Gd3ZrO (P-4m2); r2SCAN meta-GGA; second-order elastic constant C33: 105.0 GPa; second-order elastic constant C44: 52.78 GPa; maximum site-projected spin moment: 7.152 μB; ν_H: 0.254; polycrystalline longitudinal elastic wave velocity v_l: 3.760 km/s; transverse sound velocity v_t of the polycrystalline aggregate: 2.160 km/s
NiAg8 (I4/mmm, No. 139); DFT (PBEsol); second-order elastic constant C33: 152.8 GPa; second-order elastic constant C44: 61.57 GPa; ν_H: 0.362; polycrystalline longitudinal elastic wave velocity v_l: 4.091 km/s; transverse sound velocity v_t of the polycrystalline aggregate: 1.904 km/s; Debye temperature Θ_D from the average sound velocity: 253.7 K
Mo4TaNb3 (P4/mmm, No. 123); HSE06 hybrid DFT; second-order elastic constant C33: 419.1 GPa; second-order elastic constant C44: 41.60 GPa; ν_H: 0.371; polycrystalline longitudinal elastic wave velocity v_l: 5.553 km/s; transverse sound velocity v_t of the polycrystalline aggregate: 2.514 km/s; Debye temperature Θ_D from the average sound velocity: 331.9 K
Ca2CuGa3Al4 (P-4m2); DFT (PBEsol); second-order elastic constant C33: 148.4 GPa; second-order elastic constant C44: 17.73 GPa; ν_H: 0.314; polycrystalline longitudinal elastic wave velocity v_l: 5.121 km/s; transverse sound velocity v_t of the polycrystalline aggregate: 2.664 km/s; Debye temperature Θ_D from the average sound velocity: 333.3 K